Calculated properties

compound  case  method  hole conductivity effective mass (directional harmonic mean) [m_e]
ordered MoSe0.5S1.5  freestanding sheet, -0.8% biaxial strain in its plane  GLLB-SC  0.579